tetragonal CrReS₆ in P4/m, tetragonal, using the MoReS₆ cell parameters; r2SCAN+rVV10 (remark: doubtful); calculated band gap 0.00 eV